DFT results

According to r2SCAN+rVV10, the (10-17) facet of CaPb4Se5 (calcium lead selenide) [No. 166] has a surface energy of 0.46 J/m².
At the HSE06+D3 level, AgCu2AsSe4 [I-42m] shows a computed least direct gap of 0.69 eV, a computed band gap with spin-orbit coupling of 0.64 eV, a density of 5.95 g/cm³ and an energy above competing phases of 6 meV/atom.
At the revTPSS level, Ta2NbRh [Fm-3m] shows a density of 14.15 g/cm³ and a states at Fermi level of 0.52 per eV per atom.
According to r2SCAN, Pa2PbC [P4/nmm] has a bulk modulus of 80 GPa.
At the r2SCAN+rVV10 level, ScAlBr6 [R3] shows a bulk modulus of 18 GPa.
According to r2SCAN+DMFT at 600 K with no U on the anions, TiTaO4 (titanium tantalum oxide) [No. 65] (double counting: following, bands: r2scan, kelvin: 600, wavelength: 5000) has a paramagnet's gap in DMFT's optics of 0.0 eV, a reflectance at 5000 nm by DMFT of 92 %, an absorption coefficient at 5000 nm by DMFT of 28.5 per μm, a weight of the conductivity under 0.5 eV by DMFT, as a share of the bands' of 72 %, a solar absorptance of a flat surface by DMFT of 73 % and a daylight transmittance of a metal's 10 nm film by DMFT of 90 %.
According to r2SCAN+D4, TiSe (titanium selenide) [No. 187] has a share of sunlight that a flat surface absorbs of 51 %, a plasmonic quality −ε1/ε2 at 633 nm of 0.00, a reflectance at 633 nm of 47 % and a contrast of the reflectance between polarisations at 633 nm of 5 points.
At the r2SCAN level, Co2AlSi [Fm-3m] shows a formation energy of -0.52 eV per atom.